Computed values

When Tl-2212 (Tl-2212) is calculated with r²SCAN (remark: with most of the surface rearranged), the elongation of the equilibrium shape is 1.08, the flatness of the equilibrium shape is 1, the share of the equilibrium shape on its main form of face is 66 %, the mean surface energy of the equilibrium shape is 0.742 J/m², the formation energy of a 5 nm particle is -1.592 eV per atom and the sphericity of the equilibrium shape is 0.95.
When a dilute solid solution of molybdenum in ordered Hf0.5Ti0.5C (No. 166) is calculated with r²SCAN, the heat of solution of Mo is -0.54 eV, the heat of solution of Mo at saturation is 0.11 eV and the change of volume by one atom of Mo is -0.8 Å³.
When RhInSb (F-43m) is calculated with r²SCAN, the formation energy is -0.4 eV/atom.
We ran r²SCAN on a (011)-oriented surface of Cu1 S2 Sc1 (No. 62) and found that its surface energy is 0.6 J/m2.